First-principles data

non-crystalline Y2Si2O7, one H2O molecule by transition-state theory on r2SCAN on r2SCAN+rVV10 geometries (remark: not checked against measurements; a learned potential made the glass; for the intact gas, which may also react with the glass; uncertain by an order of magnitude or more; a real film may be far more permeable; in some cells the gas reacts beyond the saddle, or a lower path may be missing, or what the saddle joins is unconfirmed, or the barrier is only a lower bound for its path, or one of the path's saddles is unconfirmed, so the barrier may be too low, or the top is approximate, as no saddle converged) -> log10 of the permeability in mol/(m s Pa) (dilute gas, 200 °C, median over 5 cells) -32.7, log10 of the permeability in mol/(m s Pa) (dilute gas, 400 °C, median over 5 cells) -27.7, log10 of the permeability in mol/(m s Pa) (dilute gas, 900 °C, median over 5 cells) -22.6
amorphous Hf2Si2O5N2, one Ar atom, at one cell's bottleneck, in a ring of 4 Hf, 1 Si and 5 O atoms, centred 1.85 Å from the nearest atom of the undisturbed glass, closest contact Ar to Hf 2.42 Å by transition-state theory on r2SCAN+rVV10 (remark: not checked against measurements; a learned potential made the glass; bonds of the glass change; uncertain by an order of magnitude or more; a real film may be far more permeable) -> log10 of the permeability in mol/(m s Pa) (that cell's, dilute gas, 25 °C) -88.5, log10 of the permeability in mol/(m s Pa) (that cell's, dilute gas, 200 °C) -61.0, log10 of the permeability in mol/(m s Pa) (that cell's, dilute gas, 400 °C) -47.1, log10 of the permeability in mol/(m s Pa) (that cell's, dilute gas, 900 °C) -33.0
non-crystalline ZrO2, one triplet O2 molecule by transition-state theory on PBE0-D3(BJ) on r2SCAN+rVV10 geometries (remark: not checked against measurements; a learned potential made the glass; the search can miss sites where the gas takes an electron or reacts; for the intact gas, which may also react with the glass; uncertain by an order of magnitude or more; a real film may be far more permeable; in some cells the gas reacts beyond the saddle, or a lower path may be missing, or the gas is partly an ion, which semilocal DFT favours, or some of the gas's spin passes to the glass, or a structure isn't fully relaxed, or the top is approximate, as no saddle converged, or one of the path's saddles is unconfirmed, so the barrier may be too low) -> log10 of the permeability in mol/(m s Pa) (dilute gas, 25 °C, median over 5 cells) -91.4, log10 of the permeability in mol/(m s Pa) (dilute gas, 200 °C, median over 5 cells) -63.6, log10 of the permeability in mol/(m s Pa) (dilute gas, 400 °C, median over 5 cells) -49.5
non-crystalline SiOₓ of composition x = 1.75 (Si40O70 cell), one HF molecule, at the bottleneck of one simulation cell, centered 2.72 Å from the nearest atom of the unperturbed glass, shortest guest–host contact H···O 2.05 Å by transition-state theory on r2SCAN+rVV10 (remark: not checked against measurements; the glass is a bond-switching model; may hold only below about 10^3 Pa; uncertain by an order of magnitude or more; a real film may be far more permeable) -> log10 of the permeability in mol/(m s Pa) (that cell's, dilute gas, 25 °C) -10.1
non-crystalline MgSiO3, one Ne atom by transition-state theory on r2SCAN+rVV10 (remark: not checked against measurements; a learned potential made the glass; uncertain by an order of magnitude or more; a real film may be far more permeable; in some cells counted from a lower form of the glass) -> log10 of the permeability in mol/(m s Pa) (dilute gas, 25 °C, median over 5 cells) -41.6, log10 of the permeability in mol/(m s Pa) (dilute gas, 200 °C, median over 5 cells) -31.3, log10 of the permeability in mol/(m s Pa) (dilute gas, 400 °C, median over 5 cells) -26.1, log10 of the permeability in mol/(m s Pa) (dilute gas, 900 °C, median over 5 cells) -20.8
non-crystalline Na2Si2O5, one H2 molecule by transition-state theory on rev-vdW-DF2 on r2SCAN+rVV10 geometries (remark: not checked against measurements; a learned potential made the glass; uncertain by an order of magnitude or more; a real film may be far more permeable; in some cells the top is approximate, as no saddle converged, or one of the path's saddles is unconfirmed, so the barrier may be too low, or a lower path may be missing) -> log10 of the permeability in mol/(m s Pa) (dilute gas, 25 °C, median over 5 cells) -27.3, log10 of the permeability in mol/(m s Pa) (dilute gas, 200 °C, median over 5 cells) -22.2, log10 of the permeability in mol/(m s Pa) (dilute gas, 400 °C, median over 5 cells) -19.6
amorphous MgAl2O4, one N2 molecule, at one cell's bottleneck, in a ring of 5 Al, 1 Mg and 6 O atoms, centred 1.71 Å from the nearest atom of the undisturbed glass, closest contact N to O 2.21 Å by transition-state theory on r2SCAN+rVV10 (remark: not checked against measurements; a learned potential made the glass; bonds of the glass change; the gas is partly an ion, which semilocal DFT favours; a lower path may be missing; uncertain by an order of magnitude or more; a real film may be far more permeable) -> log10 of the permeability in mol/(m s Pa) (that cell's, dilute gas, 25 °C) -78.7, log10 of the permeability in mol/(m s Pa) (that cell's, dilute gas, 200 °C) -55.5, log10 of the permeability in mol/(m s Pa) (that cell's, dilute gas, 400 °C) -43.6
non-crystalline HfAl2O5, one triplet O2 molecule by transition-state theory on rev-vdW-DF2 on r2SCAN+rVV10 geometries (remark: not checked against measurements; a learned potential made the glass; the search can miss sites where the gas takes an electron or reacts; for the intact gas, which may also react with the glass; uncertain by an order of magnitude or more; a real film may be far more permeable; in some cells the gas is partly an ion, which semilocal DFT favours, or the barrier is only a lower bound for its path, or a lower path may be missing, or some of the gas's spin passes to the glass, or one of the path's saddles is unconfirmed, so the barrier may be too low, or what the saddle joins is unconfirmed, or the top is approximate, as no saddle converged, or another electronic state may be lower) -> log10 of the permeability in mol/(m s Pa) (dilute gas, 25 °C, median over 5 cells) -76.3, log10 of the permeability in mol/(m s Pa) (dilute gas, 200 °C, median over 5 cells) -53.9, log10 of the permeability in mol/(m s Pa) (dilute gas, 400 °C, median over 5 cells) -42.5